We ran r²SCAN on monoclinic C28H14O6 (P21/c) (under 4 GPa) and found that its hole mass (harmonic mean over directions) is 1.797 m_e.

When tetragonal Cu3Pt2 (I4/mmm) is calculated with HSE, the volume is 13.2 Å³ per atom.